Calculations on In2PPd6 in P-62m, No. 189 with DFT (r2SCAN) yield a Re(ε) at 633 nm of 0.51 and a dielectric loss factor ε″ at 633 nm wavelength of 29.